Simulation summary

aniline adsorbed on hydroxylated monoclinic ZrO2(-111), with 4.5 bridging OH per nm², coverage 0.75 per nm², intact
functional: r2SCAN+rVV10
remark: a bond of the surface opens
net Bader charge on the adsorbate: 0.07 e
vacuum level shift on adsorption: -0.15 eV

SiMe3(NHSiMe3) adsorbed on bare InP(110), coverage 0.68 per nm², intact
functional: r2SCAN+rVV10
net Bader charge on the adsorbate: 0.05 e
vacuum level shift on adsorption: -0.87 eV

BuNH2 adsorbed on hydroxylated α-Al2O3(0001), with 15.3 bridging OH per nm², coverage 0.73 per nm², intact
functional: r2SCAN+rVV10
net Bader charge on the adsorbate: 0.02 e
vacuum level shift on adsorption: -0.20 eV

H2O on an unsupported h-BN monolayer, coverage 0.74 per nm², intact
functional: r2SCAN+rVV10
net Bader charge on the adsorbate: -0.02 e
vacuum level shift on adsorption: 0.05 eV

TiI4 on the bare (001) surface of TiSi2 in the C54 structure, coverage 0.64 per nm², intact
functional: r2SCAN+rVV10
remark: partly dissociated, with a bond stretched by over 18%; the thin slab distorts; the surface is metastable, as it has a lower form
net Bader charge on the adsorbate: -0.94 e
work function change on adsorption: 0.44 eV

EtNH2 adsorbed on bare NiAl(110), coverage 1.08 per nm², intact
functional: r2SCAN+rVV10
net Bader charge on the adsorbate: -0.06 e
work function change on adsorption: -1.25 eV

atomic H adsorbed on Ru(0001), with a quarter layer of O in hcp hollows (2×2), coverage 0.99 per nm²
functional: r2SCAN+rVV10
net Bader charge on the adsorbate: -0.24 e
work function change on adsorption: 0.03 eV
magnitude of the adsorbate's Hirshfeld spin moment: 0.00 μB

atomic N adsorbed on fluorinated anatase TiO2(101), with 5.2 terminal F and 5.2 bridging F per nm², coverage 0.86 per nm²
functional: r2SCAN+rVV10
remark: a bond of the surface opens
net Bader charge on the adsorbate: -0.49 e
vacuum level shift on adsorption: -0.02 eV
magnitude of the adsorbate's Hirshfeld spin moment: 0.45 μB

O2(ad) on a Rh(111) slab preloaded with 1.3 acac ligands per nm², 1.57 nm² cell, acac: acetylacetonate
functional: rev-vdW-DF2
net Bader charge on the adsorbate: -0.78 e
work function change on adsorption: 0.13 eV
highest harmonic wavenumber of the adsorbate: 675 cm-1

CH3O adsorbed on Ir(111) already carrying 7.8 Cl adatoms per square nanometre, 1.03 nm² cell
functional: rev-vdW-DF2
remark: the layer rearranges into a higher form than its reference, and a lower one may exist; the search may have missed a lower arrangement of the layer
net Bader charge on the adsorbate: -0.35 e
work function change on adsorption: -0.29 eV
highest harmonic wavenumber of the adsorbate: 3029 cm-1

C2/Mo(110)
functional: rev-vdW-DF2
net Bader charge on the adsorbate: -1.46 e
work function change on adsorption (one adsorbate per 1.12 nm²): 0.13 eV
highest harmonic wavenumber of the adsorbate: 1338 cm-1

CH3CH2CH2 adsorbate on a Mo/Si-terminated (110) slab of tetragonal MoSi2
functional: rev-vdW-DF2
net Bader charge on the adsorbate: -0.61 e
work function change on adsorption (one adsorbate per 1.25 nm²): -0.38 eV
highest harmonic wavenumber of the adsorbate: 3022 cm-1

SiClI2(ads) on CoSi2(110) with Co/Si termination
functional: rev-vdW-DF2
remark: some starts fell apart, so it may be short-lived
net Bader charge on the adsorbate: -0.10 e
work function change on adsorption (one adsorbate per 1.21 nm²): -0.01 eV
highest harmonic wavenumber of the adsorbate: 511 cm-1

AlH(CH3)2F adsorbate on Al-terminated RuAl(100) bearing 13.0 F atoms nm⁻², 1.07 nm² cell
functional: rev-vdW-DF2
remark: the surface itself rearranges; the layer rearranges into a higher form than its reference, and a lower one may exist
net Bader charge on the adsorbate: -0.81 e
work function change on adsorption: -0.95 eV
highest harmonic wavenumber of the adsorbate: 3026 cm-1

atomic F adsorbed on fluorinated bixbyite In2O3(111), with 10.1 F per nm², coverage 0.56 per nm²
functional: r2SCAN+rVV10
remark: the gap nearly closes, so it's sensitive to the cell and method; one of several forms of this termination; a bond of the surface opens
net Bader charge on the adsorbate: -0.74 e
vacuum level shift on adsorption: 0.02 eV
magnitude of the adsorbate's Hirshfeld spin moment: 0.00 μB

CH/Co(0001)
functional: rev-vdW-DF2
net Bader charge on the adsorbate: -0.51 e
work function change on adsorption (one adsorbate per 0.85 nm²): -0.17 eV
highest harmonic wavenumber of the adsorbate: 2968 cm-1